Computed values

trigonal RhZn2Al6 (No. 157), neutral point defect V_Al (4-fold site), supercell of 27 atoms
functional: DFT (PBEsol)
density of electronic states g(E) within roughly 0.4 eV on either side of the Fermi level: 0.398 states/eV per atom

trigonal Sn4Cd3HgS8 (No. 164)
functional: DFT (PBEsol)
density of electronic states g(E) within roughly 0.4 eV on either side of the Fermi level: 0.273 states/eV per atom

tetragonal PtNi12Sb3 (No. 123), point defect Co_Ni (site 5 of 5), 8.33% Co substitution
functional: BEEF-vdW
density of electronic states g(E) within roughly 0.4 eV on either side of the Fermi level: 1.189 states/eV per atom
degree of spin polarisation around EF: -13.48 %
net magnetic moment of the simulation cell (spin only): 1.509 Bohr magnetons
maximum atom-resolved spin moment: 0.367 Bohr magnetons

hexagonal Mo2Rh3Co3 (No. 187)
functional: r2SCAN meta-GGA
density of electronic states g(E) within roughly 0.4 eV on either side of the Fermi level: 0.678 states/eV per atom
degree of spin polarisation around EF: -2.05 %
maximum atom-resolved spin moment: 1.453 Bohr magnetons

Mn5Si3-type Zr5Si3 (P63/mcm), Bi substituting for Zr (8-fold site), 3.33% Bi
functional: rev-vdW-DF2
density of electronic states g(E) within roughly 0.4 eV on either side of the Fermi level: 0.574 states/eV per atom

orthorhombic Au3Sb (No. 59)
functional: HSE03
density of electronic states g(E) within roughly 0.4 eV on either side of the Fermi level: 0.291 states/eV per atom

BaBi2As (C2/m)
functional: DFT (PBEsol)
density of electronic states g(E) within roughly 0.4 eV on either side of the Fermi level: 0.307 states/eV per atom
energy of mixing ΔE_mix (reference states: BaAs3 and BaBi3, both in space group C2/m): 64.74 meV/atom

orthorhombic Y3MoC3 (No. 63), neutral point defect Y_Mo, supercell of 28 atoms
functional: r2SCAN meta-GGA
density of electronic states g(E) within roughly 0.4 eV on either side of the Fermi level: 0.342 states/eV per atom

tetragonal Ti4CuSe8 (No. 119)
functional: GFN1-xTB (tight binding)
density of electronic states g(E) within roughly 0.4 eV on either side of the Fermi level: 1.949 states/eV per atom

rhombohedral Mg2RhAl3 (No. 166), point defect Ir_Rh, 12.5% Ir substitution
functional: BEEF-vdW
density of electronic states g(E) within roughly 0.4 eV on either side of the Fermi level: 0.360 states/eV per atom

Hf3VSe6Te2 (Pm)
functional: HSE06+D3(BJ)
density of electronic states g(E) within roughly 0.4 eV on either side of the Fermi level: 0.248 states/eV per atom
degree of spin polarisation around EF: 24.27 %
maximum atom-resolved spin moment: 1.853 Bohr magnetons

tetragonal Sr2ScPt4Zn3 (No. 115), neutral point defect V_Sc, supercell of 40 atoms
functional: HISS
density of electronic states g(E) within roughly 0.4 eV on either side of the Fermi level: 0.299 states/eV per atom

Pd9In2Sb (P4/mmm)
functional: HSE06 hybrid DFT
density of electronic states g(E) within roughly 0.4 eV on either side of the Fermi level: 0.364 states/eV per atom

monoclinic SrMgAu2Ge2 (No. 12), point defect In_Au, 1 out of 8
functional: HSE03
density of electronic states g(E) within roughly 0.4 eV on either side of the Fermi level: 0.351 states/eV per atom

OsAl2B2 (P4/mbm)
functional: vdW-DF-cx
density of electronic states g(E) within roughly 0.4 eV on either side of the Fermi level: 0.246 states/eV per atom

cubic Sc4O (No. 221), neutral point defect V_Sc (12-fold site), supercell of 35 atoms
functional: HSE06 hybrid DFT
density of electronic states g(E) within roughly 0.4 eV on either side of the Fermi level: 1.048 states/eV per atom

tetragonal Mo5RuAl2 (No. 115)
functional: HISS
density of electronic states g(E) within roughly 0.4 eV on either side of the Fermi level: 0.410 states/eV per atom

Cu3AlTe4 (I-42m)
functional: r2SCAN meta-GGA
density of electronic states g(E) within roughly 0.4 eV on either side of the Fermi level: 0.549 states/eV per atom

ScNbGe (I4/mmm), neutral Ge vacancy, 30-atom cell
functional: DFT (PBEsol)
density of electronic states g(E) within roughly 0.4 eV on either side of the Fermi level: 0.875 states/eV per atom

BaSr3Cu2 (C2/m), Zn substituting for Cu (site 2 of 2), 1 in 12
functional: DFT (PBEsol)
density of electronic states g(E) within roughly 0.4 eV on either side of the Fermi level: 0.904 states/eV per atom

monoclinic Sn3GeCSi7 (No. 8)
functional: r2SCAN meta-GGA
density of electronic states g(E) within roughly 0.4 eV on either side of the Fermi level: 0.102 states/eV per atom

Hf2N (Pnnm), neutral H interstitial, 24-atom cell
functional: HSE06 hybrid DFT
density of electronic states g(E) within roughly 0.4 eV on either side of the Fermi level: 0.294 states/eV per atom

cubic TiFe4In (No. 216), neutral point defect Ti_In, supercell of 24 atoms
functional: r2SCAN meta-GGA
remark: doubtful
density of electronic states g(E) within roughly 0.4 eV on either side of the Fermi level: 0.647 states/eV per atom
degree of spin polarisation around EF: -24.51 %
net magnetic moment of the simulation cell (spin only): 30.13 Bohr magnetons
maximum atom-resolved spin moment: 2.481 Bohr magnetons

D019 Mg3Y, neutral point defect H_i, supercell of 24 atoms
functional: OFR2
density of electronic states g(E) within roughly 0.4 eV on either side of the Fermi level: 0.685 states/eV per atom

monoclinic Au5Ag2Cu (No. 12), neutral point defect Cu_i, supercell of 32 atoms
functional: DFT (PBEsol)
density of electronic states g(E) within roughly 0.4 eV on either side of the Fermi level: 0.296 states/eV per atom

ScHfPt4Si2 (Amm2), neutral Hf vacancy, 32-atom cell
functional: r2SCAN meta-GGA
density of electronic states g(E) within roughly 0.4 eV on either side of the Fermi level: 0.314 states/eV per atom

trigonal NbWTe4 (No. 164)
functional: HSE03
density of electronic states g(E) within roughly 0.4 eV on either side of the Fermi level: 0.399 states/eV per atom

Nb2AlC MAX phase (P63/mmc), Cr substituting for Nb, 1 in 16
functional: r2SCAN meta-GGA
density of electronic states g(E) within roughly 0.4 eV on either side of the Fermi level: 0.388 states/eV per atom

tetragonal MgRh2NiN (No. 123), neutral point defect V_Ni, supercell of 30 atoms
functional: DFT (PBEsol)
density of electronic states g(E) within roughly 0.4 eV on either side of the Fermi level: 0.685 states/eV per atom

hexagonal Zr3FeAl3Si2 (No. 189), point defect Hf_Zr, 16.7% Hf substitution
functional: DFT (PBEsol)
density of electronic states g(E) within roughly 0.4 eV on either side of the Fermi level: 0.633 states/eV per atom

cubic VNi3Se4 (No. 215)
functional: optB88-vdW
density of electronic states g(E) within roughly 0.4 eV on either side of the Fermi level: 0.875 states/eV per atom

Hf3Ti2Se9Te (P3m1)
functional: HSE06+D3(BJ)
density of electronic states g(E) within roughly 0.4 eV on either side of the Fermi level: 0.170 states/eV per atom